Compound  Symmetry  System  Functional  Remark  Conduction band minimum below the vacuum level [eV]  experiment
2H-SnS₂  -  2D slab, 1L  DFT-LDA  -  5.41  SnS2 (P-3m1): electron affinity = 4.16 eV (single crystal, 300 K, slight surface contamination, possible band bending, XPS and IPES)
MgSn₃O₄  Pmm2  2D slab, 1L  r2SCAN+rVV10  doubtful  2.68  -
zinc-blende InP  F-43m  (110) surface, 12.5 Å film  HSE06@PBE  -  3.83  electron affinity = 4.38 eV (single crystal, (110) face, photoelectric threshold minus gap)
(11-20) GaAlP₂ surface  R3m  5.8 Å slab  GGA-PBE  -  5.03  -
ScLuO₃  -  thin (001)-oriented layer, film thickness ~12 Å, plane indexed on the ordered lattice, Se replacing the outermost O atoms  PW91  -  4.37  -
Ga2AlNP2  Imm2  (100) surface, 7.3 Å film  revPBE  -  4.49  -
(11-20) Al₄P₂AsSb surface  R3m  4.0 Å slab  revPBE+D3(BJ)  -  3.62  -
(100) YNbO₄ surface  P2₁  5.1 Å slab  GGA-PBEsol  -  4.01  -